Task: estimate the PET-OMat-S (machine-learned potential) result for rhombohedral Sb [R-3m].
Answer: max. Γ phonon freq. (computed cell) 149.0 1/cm

Q: What does DFT-PBE give for WMoO<sub>6</sub> [C2/m, #12]?
A: The max. Γ phonon freq. (computed cell) is 991.5 1/cm and the energy relative to the Cmm2 phase (form 1) is 72.75 meV/atom.

Q: What does DFT-PBEsol give for MnFe<sub>2</sub>Al [I4/mmm, #139] (+0.75% (100) biaxial strain)?
A: The max. Γ phonon freq. (computed cell) is 401.6 1/cm, the maximum site-projected spin moment is 2.102 μB, the energy relative to the unstrained structure is 1.897 meV/atom and the average in-plane stress (σ<sub>xx</sub> + σ<sub>yy</sub>)/2 (tensile > 0) is 3.613 GPa.

Q: What does DFT (LDA) give for MnSe [I-4m2, #119] (+1% (110) biaxial strain)?
A: The max. Γ phonon freq. (computed cell) is 251.9 1/cm, the maximum site-projected spin moment is 3.728 μB, the energy relative to the unstrained structure is 0.460 meV/atom and the average in-plane stress (σ<sub>xx</sub> + σ<sub>yy</sub>)/2 (tensile > 0) is 0.348 GPa.